{"formula": "SrLa2Ag", "sg": "P4mm", "case": "neutral Sr vacancy, 32-atom cell, from the pure elements", "xc": "r²SCAN", "formation energy [eV]": 1.17}
{"formula": "InGa3P2Sb2", "sg": "No. 115", "case": "neutral P vacancy, 32-atom simulation cell, with respect to the elemental phases", "xc": "r2SCAN+D3(BJ)-ATM+SOC", "remark": "doubtful: it includes the strain energy of another functional's geometry", "formation energy [eV]": 3.01}
{"formula": "CaTi2IrO8", "sg": "No. 65", "case": "neutral O vacancy (next to 2 Ti), 24-atom simulation cell, with respect to the elemental phases", "xc": "OFR2", "remark": "doubtful: it includes the strain energy of another functional's geometry", "formation energy [eV]": 0.83}
{"formula": "SrMg8Zn4", "sg": "No. 12", "case": "neutral Mg antisite on the Zn site, 26-atom simulation cell, with respect to the elemental phases", "xc": "r²SCAN", "formation energy [eV]": 0.36}
{"formula": "RuRh2Ga3", "sg": "No. 123", "case": "neutral Ga vacancy (14-fold site), 24-atom simulation cell, with respect to the elemental phases", "xc": "r2SCAN+rVV10", "formation energy [eV]": 2.87}
{"formula": "Ba2CuGa3Al4", "sg": "P-4m2", "case": "neutral Ba vacancy, 30-atom cell, from the pure elements", "xc": "rev-vdW-DF2", "remark": "doubtful: it includes the strain energy of another functional's geometry", "formation energy [eV]": 3.34}
{"formula": "CsSnSb", "sg": "C2/m", "case": "neutral Cs vacancy, 36-atom cell, from the pure elements", "xc": "BEEF-vdW", "remark": "doubtful: it includes the strain energy of another functional's geometry", "formation energy [eV]": 1.33}
{"formula": "NiAuTe4", "sg": "No. 10", "case": "neutral Te vacancy (4-fold site), 24-atom simulation cell, with respect to the elemental phases", "xc": "PET-OMAD-S (machine-learned potential)", "formation energy [eV]": 0.98}
{"formula": "TiCoSi", "sg": "No. 129", "case": "neutral Co antisite on the Si site, 24-atom simulation cell, with respect to the elemental phases", "xc": "mBEEF", "formation energy [eV]": 2.39}
{"formula": "TaCu3Zn2", "sg": "P4/mmm", "case": "neutral Zn-on-Cu antisite (14-fold site), 24-atom cell, from the pure elements", "xc": "r²SCAN", "formation energy [eV]": 0.13}
{"formula": "HfSiC2", "sg": "P3m1", "case": "neutral Hf vacancy (site 2 of 4), 48-atom cell, from the pure elements", "xc": "HSE", "remark": "doubtful: it includes the strain energy of another functional's geometry", "formation energy [eV]": 9.50}
{"formula": "Y6ScAlN8", "sg": "No. 10", "case": "neutral Y vacancy (site 3 of 4), 32-atom simulation cell, with respect to the elemental phases", "xc": "r²SCAN", "formation energy [eV]": 8.98}
{"formula": "Ca2Ir2InSn3", "sg": "No. 8", "case": "neutral Ca vacancy (next to 3 In, 3 Ir and 7 Sn), 32-atom simulation cell, with respect to the elemental phases", "xc": "GGA-PBEsol", "formation energy [eV]": 2.83}
{"formula": "Cd3SSe2", "sg": "No. 186", "case": "neutral Cd interstitial, 48-atom simulation cell, with respect to the elemental phases", "xc": "r2SCAN+D3(BJ)-ATM", "remark": "doubtful", "formation energy [eV]": 2.03}
{"formula": "VNi5In", "sg": "No. 123", "case": "neutral In antisite on the vanadium site, 28-atom simulation cell, with respect to the elemental phases", "xc": "LDA", "remark": "doubtful: it includes the strain energy of another functional's geometry", "formation energy [eV]": 0.82}
{"formula": "Ca3Bi2Sb", "sg": "No. 162", "case": "neutral Bi vacancy, 36-atom simulation cell, with respect to the elemental phases", "xc": "PET-OMAD-S+D3(BJ) (machine-learned potential)", "formation energy [eV]": 1.30}
{"formula": "Au4In7Bi", "sg": "No. 215", "case": "neutral Au interstitial, 24-atom simulation cell, with respect to the elemental phases", "xc": "r²SCAN", "formation energy [eV]": 0.98}
{"formula": "In5AlAs6", "sg": "No. 6", "case": "neutral As antisite on the In site (site 3 of 5), 24-atom simulation cell, with respect to the elemental phases", "xc": "r2SCAN+SOC", "remark": "doubtful: it includes the strain energy of another functional's geometry", "formation energy [eV]": 1.96}
{"formula": "ScZrPSe", "sg": "No. 160", "case": "neutral P antisite on the Se site, 52-atom simulation cell, with respect to the elemental phases", "xc": "LDA", "remark": "doubtful: it includes the strain energy of another functional's geometry", "formation energy [eV]": 0.66}
{"formula": "neptunium diarsenide", "sg": "No. 129", "case": "neutral Np interstitial, 24-atom cell, Np-rich growth conditions", "xc": "GGA-PBEsol", "formation energy [eV]": 2.39}
{"formula": "InGa3Al2N6", "sg": "No. 21", "case": "neutral interstitial H, 24-atom simulation cell, with respect to the elemental phases", "xc": "PBEsol+D3", "remark": "doubtful: it includes the strain energy of another functional's geometry", "formation energy [eV]": 2.59}
{"formula": "Cd5Zn3S7Se", "sg": "No. 156", "case": "neutral Se antisite on the S site (site 7 of 7), 48-atom simulation cell, with respect to the elemental phases", "xc": "vdW-DF3-opt2", "remark": "doubtful: it includes the strain energy of another functional's geometry", "formation energy [eV]": 0.33}
{"formula": "Ru4Pt3", "sg": "No. 139", "case": "neutral Ru vacancy (site 2 of 2), 35-atom cell, Ru-rich growth conditions", "xc": "r2SCAN+D3(BJ)-ATM", "remark": "doubtful: it includes the strain energy of another functional's geometry", "formation energy [eV]": 2.37}
{"formula": "Nb5MoC3N3", "sg": "No. 156", "case": "neutral N vacancy (site 3 of 3), 48-atom simulation cell, with respect to the elemental phases", "xc": "r²SCAN", "formation energy [eV]": 2.51}